First-principles data

Calculations on Zr2MoGe2 [P4/mbm] (+1% biaxial strain in the (100) plane) with WC (remark: doubtful: the k-mesh, or the interpolation on it, may be too coarse) yield a density of states within about 0.2 eV of the Fermi level of 0.310 states/eV per atom.
Calculations on GeBi2Sb2Se7 [P-3m1, trigonal] with rVV10 yield a lowest optical phonon at the zone centre (negative if imaginary) of -33.33 cm⁻¹.
With rev-vdW-DF2, we obtain for GaTlSTe [P3m1, trigonal] (+3% biaxial strain parallel to (0001), zero out-of-plane strain) a density of states within about 0.2 eV of the Fermi level of 0.108 states/eV per atom, an energy relative to the unstrained cell of 10.07 meV/atom and a mean in-plane stress, positive in tension of 1.835 GPa.
Calculations on CdAu2GeS4 [Pmn21, orthorhombic] (biaxial ε_∥ = +0.8%, (100) plane) with GGA-PBEsol (remark: doubtful) yield a hole mass (harmonic mean over directions) of 0.728 m_e.
Calculations on C4H10N4Se2 [P21/c, monoclinic] with r²SCAN+D3(BJ) yield a formation energy of -0.13 eV per atom.
With r²SCAN, we obtain for AuPtRh2Mg4 [R-3m, rhombohedral] a formation energy of -0.68 eV per atom.
With SCAN, we obtain for CoPtGeSi [Pm, monoclinic] (in the unit cell of PtPdGeSi) a computed band gap of 0.00 eV.
With r²SCAN, we obtain for BiSbSe3 [P21/m, monoclinic] a density of 6.142 g/cm³, a mean distance to the nearest neighbour of 2.784 Å, a lattice constant a of 7.021 Å, a lattice constant b of 4.089 Å, a lattice constant c of 10.82 Å and a β of the conventional cell of 98.85 °.